Task: estimate the r2SCAN ΔSCF on r2SCAN+rVV10 geometries result for a C atom (in C2H6N; bonded to 3 H and N; one of 2 alike) of reacted HfCp(NMe2)3 (split into C9H17FHfN2 (with F from the slab, with no bond to the surface) and C2H6N (on Si)) on Si(100)-(2×1), with one F on each dimer atom (coverage 0.85 per nm²) (remark: its lab check passed, but had no case like this; other products may be lower).
Answer: E_B(C 1s) (adsorbate-free surface E_vac = 0, calibrated to one experimental line) 291.14 eV

Task: estimate the HSE06 ΔSCF on r2SCAN+rVV10 geometries result for a C atom (in C2H5Zn; bonded to 3 H and C) of the adsorbed product of the step O-H* + ZnEt2 → O-ZnEt* + C2H6 on Ge(100)-(2×1), with one OH and one H on each dimer, and every OH on the same side of the row (coverage 0.78 per nm²) (remark: its lab check passed, but had no case like this; the product may have lower forms).
Answer: E_B(C 1s) (adsorbate-free surface E_vac = 0, calibrated to one experimental line) 289.40 eV

Q: What does r2SCAN ΔSCF on r2SCAN+rVV10 geometries give for a C atom (in C12H29N3Ta; bonded to N and 3 C) of the adsorbed product of the step O-H* + Ta(NtBu)(NEt2)3 → O-Ta(NtBu)(NEt2)2* + HNEt2 on hydroxylated hexagonal La2O3(0001) with a surface OH concentration of 10.0 × 10¹⁴ cm⁻² (0.83 nm⁻² coverage) (remark: its lab check passed, but had no case like this; one of several forms of this termination; the surface is metastable, as it has a lower form; the product may have lower forms; a little less sure, as it converged slowly)?
A: The E_B(C 1s) (adsorbate-free surface E_vac = 0, calibrated to one experimental line) is 289.40 eV.

Task: estimate the HSE06 ΔSCF on r2SCAN+rVV10 geometries result for a C atom (in a molecule with no bond to the surface; bonded to 3 H and N; one of 2 alike) of intact adsorbed 1,3-dimethylimidazol-2-ylidene on α-cristobalite SiO2(101) with 2.4 OSiMe3 and 2.4 OH per nm² (coverage 0.61 per nm²) (remark: its lab check passed, but had no case like this; one of several forms of this termination).
Answer: E_B(C 1s) (adsorbate-free surface E_vac = 0, calibrated to one experimental line) 291.21 eV

Task: estimate the r2SCAN ΔSCF on r2SCAN+rVV10 geometries result for a C atom (bonded to 2 H, O and C) of intact adsorbed BuOH on adsorbate-free Co(0001) (1.19 nm⁻² coverage) (remark: its lab check passed, but had no case like this).
Answer: C 1s binding energy (referenced to the Fermi level, calibrated to one measured line) 286.46 eV

Task: estimate the RPBE ΔSCF on r2SCAN+rVV10 geometries result for a C atom (bonded to 3 H and N; C-N 1.47 Å; one of 7 alike) of intact adsorbed Mo(NMe2)4 on adsorbate-free Mo(110) (0.89 nm⁻² coverage) (remark: its lab check passed, but had no case like this; partly dissociated, with a bond stretched by over 18%).
Answer: C 1s binding energy (referenced to the Fermi level, calibrated to one measured line) 285.30 eV

Q: What does r2SCAN ΔSCF on r2SCAN+rVV10 geometries give for a C atom (bonded to 3 H and Zn, and to Hf of the surface) of intact adsorbed ZnMe2 on surface-hydroxylated m-HfO2(-111) (2.3 OH_t and 2.3 OH_br per nm²) (0.76 nm⁻² coverage) (remark: its lab check passed, but had no case like this)?
A: The E_B(C 1s) (adsorbate-free surface E_vac = 0, calibrated to one experimental line) is 288.71 eV.

Task: estimate the PBEsol ΔSCF on r2SCAN+rVV10 geometries result for a C atom (bonded to 2 H, C and Al, and to Ta of the surface; one of 2 alike) of intact adsorbed AlEt3 on adsorbate-free cubic-phase TaN(100) with structural distortion (0.65 nm⁻² coverage) (remark: its lab check passed, but had no case like this; the thin slab distorts; the surface is metastable, as it has a lower form; the slab is probably too thin, so it may be 0.4 eV off).
Answer: C 1s binding energy (referenced to the Fermi level, calibrated to one measured line) 284.70 eV

Task: estimate the r2SCAN ΔSCF on r2SCAN+rVV10 geometries result for a C atom (bonded to H and 2 C, and to Si of the surface; one of 2 alike) of intact adsorbed CoCp(CO)2 on bare NiSi(010), in the setting Pnma, whose b is the shortest axis (coverage 0.89 per nm²) (remark: its lab check passed, but had no case like this; the thin slab distorts; the surface is metastable, as it has a lower form; partly dissociated, with a bond stretched by over 18%).
Answer: C 1s binding energy (referenced to the Fermi level, calibrated to one measured line) 283.80 eV

Q: What does PBEsol ΔSCF on r2SCAN+rVV10 geometries give for a C atom (in C6H18N3Sn; bonded to 3 H and N; one of 6 alike) of reacted Sn(NMe2)4 (split into C6H18N3Sn (on Cu) and C2H6N (on Cu)) on adsorbate-free Cu(100) (0.99 nm⁻² coverage) (remark: its lab check passed, but had no case like this; other products may be lower)?
A: The C 1s binding energy (referenced to the Fermi level, calibrated to one measured line) is 285.31 eV.

Task: estimate the PBEsol ΔSCF on r2SCAN+rVV10 geometries result for a C atom (bonded to H and 2 N; C-N 1.33 to 1.34 Å) of intact adsorbed 1,2,4-triazole on (-111)-oriented monoclinic ZrO2 after surface hydroxylation (4.5 × 10¹⁴ OH/cm² in bridging sites) (0.75 nm⁻² coverage) (remark: its lab check passed, but had no case like this).
Answer: E_B(C 1s) (adsorbate-free surface E_vac = 0, calibrated to one experimental line) 291.71 eV

Q: What does r2SCAN ΔSCF on r2SCAN+rVV10 geometries give for a C atom (bonded to H, 2 C and Mg; one of 3 alike) of intact adsorbed MgCp2 on hydroxylated α-Al2O3(0001), with 15.3 bridging OH per nm² (coverage 0.73 per nm²) (remark: its lab check passed, but had no case like this; partly dissociated, with a bond stretched by over 18%)?
A: The E_B(C 1s) (adsorbate-free surface E_vac = 0, calibrated to one experimental line) is 286.79 eV.

Q: What does PBEsol ΔSCF on r2SCAN+rVV10 geometries give for a C atom (in C12H33HfN4; bonded to 3 H and N; C-N 1.48 Å) of reacted Hf(NEtMe)4 (turned into C12H33HfN4 (with H from the slab, on O)) on hydroxylated bixbyite In2O3(111) surface with 3.4 bridging OH groups per nm² (0.56 nm⁻² coverage) (remark: its lab check passed, but had no case like this; other products may be lower)?
A: The E_B(C 1s) (adsorbate-free surface E_vac = 0, calibrated to one experimental line) is 290.52 eV.

Q: What does HSE06 ΔSCF on r2SCAN+rVV10 geometries give for a C atom (in CH4InO; bonded to 3 H and In) of the adsorbed product of the step O-InMe2* + H2O → O-InMe(OH)* + CH4 (earlier: InMe3 binds at O-H and loses Me as CH4) on hydroxylated rutile SnO2(110) (OH_t 4.7 nm⁻², OH_br 4.7 nm⁻²) (0.78 nm⁻² coverage) (remark: its lab check passed, but had no case like this; the product may have lower forms)?
A: The E_B(C 1s) (adsorbate-free surface E_vac = 0, calibrated to one experimental line) is 289.90 eV.

Task: estimate the PBEsol ΔSCF on r2SCAN+rVV10 geometries result for a C atom (bonded to H and 2 O) of intact adsorbed HCOOH on hydroxylated β-Ga2O3(010), with 5.8 terminal OH and 5.8 bridging OH per nm² (coverage 0.73 per nm²) (remark: its lab check passed, but had no case like this; partly dissociated, with a bond stretched by over 18%; at best metastable, as a reacted form is lower; less sure, as electrons probably drifted into a level that the hole pulls down).
Answer: E_B(C 1s) (adsorbate-free surface E_vac = 0, calibrated to one experimental line) 294.10 eV

Task: estimate the HSE06 ΔSCF on r2SCAN+rVV10 geometries result for a C atom (in C2H5S; bonded to 2 H, C and S) of reacted EtSH (split into C2H5S (on Y) and H (on O)) on bare bixbyite Y2O3(111) (coverage 0.52 per nm²) (remark: its lab check passed, but had no case like this; other products may be lower).
Answer: E_B(C 1s) (adsorbate-free surface E_vac = 0, calibrated to one experimental line) 290.22 eV

Task: estimate the r2SCAN ΔSCF on r2SCAN+rVV10 geometries result for a C atom (bonded to 2 C and N) of intact adsorbed aniline on OH-terminated amorphous Ta2O5 (4.7 OH nm⁻²) (0.79 nm⁻² coverage) (remark: its lab check passed, but had no case like this; one small patch, and a learned potential made the glass; the surface is metastable, as it has a lower form).
Answer: E_B(C 1s) (adsorbate-free surface E_vac = 0, calibrated to one experimental line) 290.70 eV

Q: What does LAK ΔSCF on r2SCAN geometries give for an added C atom (bonded to 1 Ta at 1.82 Å and 2 Al at 1.94 to 2.10 Å; 2.1 Å into the amorphous Al2O3 from the electrode's outer plane) at C on O's site (2.1 Å into the amorphous Al2O3 from the electrode's outer plane) in a stack of TaN(001)/amorphous Al2O3/TaN(001) with an excess of 4.8 O atoms nm⁻² (remark: atoms' shifts narrowly missed their lab check; one small model of the interface; the stack has a lower, rebuilt form; the oxide's binding energies are probably too high)?
A: The C 1s BE (vs. E_F, calibrated to one measured line) is 280.72 eV.

Q: What does PBEsol ΔSCF on r2SCAN+rVV10 geometries give for a C atom (bonded to 3 C and Ir) of intact adsorbed (1,5-cyclooctadiene)(ethylcyclopentadienyl)iridium on p(2×2)-O/Ir(111) (0.25 ML, fcc hollow) (0.98 nm⁻² coverage) (remark: its lab check passed, but had no case like this)?
A: The C 1s binding energy (referenced to the Fermi level, calibrated to one measured line) is 285.14 eV.

Q: What does PBEsol ΔSCF on r2SCAN+rVV10 geometries give for a C atom (in C2H6N; bonded to 3 H and N; one of 2 alike) of the adsorbed product of the step SiMe3* → SiMe2* + Me* (earlier: SiMe3(NMe2) dissociates at its bond to NMe2) on bare Pt(111) (coverage 0.94 per nm²) (remark: its lab check passed, but had no case like this; the program warned about the relaxation's electronic state; the product may have lower forms)?
A: The C 1s binding energy (referenced to the Fermi level, calibrated to one measured line) is 284.81 eV.

Task: estimate the PBEsol ΔSCF on r2SCAN+rVV10 geometries result for a C atom (in a molecule with no bond to the surface; bonded to 3 H and C; one of 2 alike) of intact adsorbed Ru(EtCp)2 on β-Si3N4(0001) (6.0 NH2/nm², 6.0 NH/nm²) (0.67 nm⁻² coverage) (remark: its lab check passed, but had no case like this).
Answer: E_B(C 1s) (adsorbate-free surface E_vac = 0, calibrated to one experimental line) 289.10 eV

Task: estimate the HSE06 ΔSCF on r2SCAN+rVV10 geometries result for a C atom (in C4H10AlO; bonded to 3 H and Al) of the adsorbed product of the step Si-H* + AlMe2(OiPr) → Si-AlMe(OiPr)* + CH4 on Si0.5Ge0.5(100)-(2×1), with one H on each dimer atom (coverage 0.82 per nm²) (remark: its lab check passed, but had no case like this; one random arrangement of the alloy; the product may have lower forms).
Answer: E_B(C 1s) (adsorbate-free surface E_vac = 0, calibrated to one experimental line) 288.33 eV